Computed values

When arsenic telluride (100) (C2/m) on molybdenum diselenide (0001) (P63/mmc) is calculated with r²SCAN+rVV10 with HSE06 band edges, the valence offset (film less substrate) is 0.485 eV and the conduction offset (film less substrate) is -0.252 eV.
When Fd-3m Si(110) on F-43m ZrCoBi(110) is calculated with r²SCAN+rVV10 with HSE06 band edges, the valence offset (film less substrate) is 0.422 eV and the conduction offset (film less substrate) is 0.242 eV.
We ran r²SCAN+rVV10 with HSE06 band edges on BaZrN2 (001) (P4/nmm) on gallium arsenide (100) (F-43m) and found that its valence offset (film less substrate) is -0.773 eV and its conduction offset (film less substrate) is -0.0957 eV.
We ran r²SCAN+rVV10 with HSE06 band edges on CsAuCl3 (112) (I4/mmm) on barium stannate (110) (Pm-3m) and found that its valence offset (film less substrate) is 1.08 eV and its conduction offset (film less substrate) is -0.667 eV.
We ran r²SCAN+rVV10 with HSE06 band edges on zinc metavanadate (10-1) (C2/m) on aluminum carbide (0001) (R-3m) and found that its valence offset (film less substrate) is -2.68 eV and its conduction offset (film less substrate) is -1.24 eV.
When sodium bromide (110) (Fm-3m) on Cu2SiS3 (010) (Cc), lattice match 2 is calculated with r²SCAN+rVV10 with HSE06 band edges, the valence offset (film less substrate) is -2.70 eV and the conduction offset (film less substrate) is 0.134 eV.
When Rb2PtC2 (10-10) (P-3m1) on copper indium sulfide (103) (I-42d) is calculated with r²SCAN+rVV10 with HSE06 band edges, the valence offset (film less substrate) is 0.637 eV and the conduction offset (film less substrate) is 0.937 eV.
We ran r²SCAN+rVV10 with HSE06 band edges on NaInS2 (10-14) (R-3m) on gallium arsenide (110) (F-43m) and found that its valence offset (film less substrate) is -1.89 eV and its conduction offset (film less substrate) is -0.393 eV.
When indium sulfide (001) (I41/amd) on strontium telluride (100) (Fm-3m) is calculated with r²SCAN+rVV10 with HSE06 band edges, the valence offset (film less substrate) is -1.46 eV and the conduction offset (film less substrate) is -1.72 eV.
When Cc Cu2GeS3(010) on I-42d CuAlS2(110) is calculated with r²SCAN+rVV10 with HSE06 band edges, the valence offset (film less substrate) is 0.942 eV and the conduction offset (film less substrate) is -0.963 eV.
We ran r²SCAN+rVV10 with HSE06 band edges on hafnium diselenide (0001) (P-3m1) on GST124 (0001) (R-3m) and found that its valence offset (film less substrate) is -0.752 eV and its conduction offset (film less substrate) is 0.0198 eV.
We ran r²SCAN+rVV10 with HSE06 band edges on Ga2AsP (001) (P-4m2) [zincblende (100)] on tungsten diselenide (0001) (P63/mmc) and found that its valence offset (film less substrate) is 0.403 eV and its conduction offset (film less substrate) is 0.747 eV.
When F-43m TaRuSb(110) on Pnma GeS(100) is calculated with r²SCAN+rVV10 with HSE06 band edges, the valence offset (film less substrate) is 0.554 eV and the conduction offset (film less substrate) is 0.112 eV.
We ran r²SCAN+rVV10 with HSE06 band edges on P-3m1 SrMg2N2(0001) on R-3c Al2O3(0001) and found that its valence offset (film less substrate) is 4.56 eV and its conduction offset (film less substrate) is -0.691 eV.
When Pmc21 ScAlN2(010) [wurtzite (10-10)] on Pm-3m BaSnO3(110) is calculated with r²SCAN+rVV10 with HSE06 band edges, the valence offset (film less substrate) is 1.97 eV and the conduction offset (film less substrate) is 3.60 eV.
When F-43m LiZnP(110) on Fd-3m Si(110), fit 3 is calculated with r²SCAN+rVV10 with HSE06 band edges, the valence offset (film less substrate) is -0.381 eV and the conduction offset (film less substrate) is 0.355 eV.